DFT results

Formula, System, Functional, Remark, Lower limit of log10 of the uptake rate on Cl-terminated Si over that on SiO2 (400 °C), Lower limit of log10 of the uptake rate on Cl-terminated Si over that on SiO2 (500 °C), Lower limit of log10 of the uptake rate on Cl-terminated Si over that on SiO2 (600 °C), Upper limit of log10 of the uptake rate on Cl-terminated Si over that on SiO2 (400 °C), Upper limit of log10 of the uptake rate on Cl-terminated Si over that on SiO2 (500 °C), Upper limit of log10 of the uptake rate on Cl-terminated Si over that on SiO2 (600 °C)
"chlorine-terminated silicon (100) (2×1, one chlorine per dimer atom) compared to amorphous SiO2 with 4.1 OH groups per square nanometer", "initial uptake of methylsilane with no inhibitor, precursor at 10 Pa", transition-state theory on r2SCAN+rVV10 (no better than guessing on published processes), "this method missed its lab check on sticking probabilities; first steps on ideal surfaces, not a film's selectivity; one patch of a glass that a learned potential made; the limits are for a further step that takes 1 s or no time; the slab has a lower form; this approach missed its lab check on selectivity; uptake on Cl-terminated Si may be too high", -11.7, -11.9, -12.0, -2.5, -2.1, -1.8